Computed values

At the DFT-PBE level, a (110)-oriented orthorhombic ordered Zr0.5Ti0.5Si2 surface (F222, #22) (8.6 Å thin film) shows an E_vac − EF of 3.97 eV.
According to DFT-PBE, the (100) surface of rutile VO2 (P42/mnm) (4.6 Å film) has an E_vac − EF of 5.48 eV. Experimentally, VO2 (P21/c) has a work function of 4.81 eV.
At the vdW-DF-cx level, a 2D sheet of trigonal HfSTe (P3m1, #156) (4 monolayers) (remark: doubtful) shows an E_vac − EF of 4.95 eV.
At the DFT-PBE level, a thin film exposing the (0001) face of Sb (t ≈ 15 Å, outermost Sb atoms replaced with As) (remark: doubtful) shows an E_vac − EF of 4.74 eV.
At the DFT-PBEsol level, a (111)-oriented L12 TiNi3 surface (Pm-3m, #221) (6.2 Å thin film) shows an E_vac − EF of 4.93 eV.
At the DFT-PBEsol level, a neutral vanadium antisite on the Cr site (6-fold site) in a sheet of VCr2SeSTe4 (simulation box of 27 atoms) (remark: not the ground state; doubtful) shows an E_vac − EF of 4.92 eV.
According to WC, a (101)-oriented tetragonal BaNi2P2 surface (I4/mmm, #139) (7.5 Å thin film) has an E_vac − EF of 3.80 eV.
According to PBE+D3(BJ), a 2D sheet of monoclinic As4P3I3 (Cm, #8) (1L) (remark: doubtful) has an E_vac − EF of 4.86 eV.